a mean-field microkinetic model on r2SCAN+rVV10//rev-vdW-DF2 (worse than guessing on published processes) gives thermal atomic layer deposition of rhodium on Rh(111) from (1,3-butadiene)(cyclopentadienyl)rhodium with O3 as the co-reactant (doses: 10 Pa for 2 s then 100 Pa for 10 s, with 5 s purges) (remark: this model missed its lab check; the precursor already loosens a ligand as it lands; the model has no sink for the precursor's carbon, so any that stays limits growth; the slab's lower magnetic state isn't used; self-limited growth) a net growth per cycle (GPC) of Rh at 200 °C of 2.9 atoms/nm², a net growth per cycle (GPC) of Rh at 300 °C of 2.5 atoms/nm² and a net growth per cycle (GPC) of Rh at 400 °C of 2.5 atoms/nm².